Within TASK, extra O atom at an interstitial site near the amorphous HfO2/amorphous In2O3 interface (amorphous In2O3 side of interface 1, depth 1.0 Å, bound to 1 Hf and 2 In in the +2 charge state, 2 Hf and 2 In in the -2 state) (remark: one site in one model; a metastable level in HSE06; the glass itself may hold the carrier; the defect moves or rebonds away from this site; not converged with the cell's size; the same calculation in HSE06 missed its lab check) is found to have a thermodynamic charge-state transition energy (+2/+1) measured from the valence band top of amorphous In2O3 of 0.69 eV and a thermodynamic charge-state transition energy (+1/0) measured from the valence band top of amorphous In2O3 of 0.04 eV.